When CuSn$_{2}$Bi$_{3}$ in P$\bar{3}$m1 is calculated with r2SCAN+rVV10, the computed energy band gap is 0.0 eV.

When molybdenum(III) oxide in R$\bar{3}$c is calculated with r2SCAN+U, the bulk modulus K is 183 GPa.

We ran r²SCAN on AgMg$_{2}$(PO$_{4}$)$_{2}$ in P2$_{1}$/c (remark: the magnetic order is undecided) and found that its maximum on-site magnetic moment is 0.48 Bohr magnetons, its spontaneous magnetization is 0.08 T and its min(E$_{non}$-FM) − E$_{FM}$ is 0.0 meV per magnetic atom.

When MnNiAs in P4/nmm is calculated with r²SCAN, the maximum on-site magnetic moment is 3.79 Bohr magnetons, the spontaneous magnetization is 0.00 T, the magnitude of the spin polarization at the Fermi level is 0.00 % and the min(E$_{non}$-FM) − E$_{FM}$ is -51 meV per magnetic atom.